Computed values

Ag₂GdSi₂ in I4/mmm by DFT-r2SCAN -> Fermi-level DOS projected onto Gd 5d orbitals (per eV per Gd atom) 0.37, Fermi-level DOS projected onto Gd 4f orbitals (per eV per Gd atom) 0.039, Fermi-level DOS projected onto Ag 4d orbitals (per eV per Ag atom) 0.044, Fermi-level DOS projected onto Si 3p orbitals (per eV per Si atom) 0.19
CoLa₈Pd₂Ru in P2/m by DFT-r2SCAN -> Fermi-level DOS projected onto La 5d orbitals (per eV per La atom) 1.13, Fermi-level DOS projected onto La 4f orbitals (per eV per La atom) 0.11, Fermi-level DOS projected onto Co 3d orbitals (per eV per Co atom) 0.28, Fermi-level DOS projected onto Ru 4d orbitals (per eV per Ru atom) 0.20, Fermi-level DOS projected onto Pd 4d orbitals (per eV per Pd atom) 0.10